Computed values

amorphous Ga-Zn oxide (Ga:Zn = 1:2), O atom (bonded to 1 Ga and 3 Zn at 1.87 to 2.18 Å) (the lower in coupling of 2 such), defect-free, quenched sample 4 / r2SCAN (remark: such values missed their lab check; a learned potential made the glass) / C_Q(¹⁷O): -2.46 MHz / η (EFG): 0.77
abstraction reaction H + Cu(Me-amd) → H2 + Cu(CH3NC(CH3)NCH2) (gas phase), Me-amd: N,N'-dimethylacetamidinate / ωB97X-D3(BJ) / reaction entropy change ΔS at 298 K and a pressure of 1 bar: 6.3 J/(mol K) / ΔZPE of reaction: -5.3 kJ/mol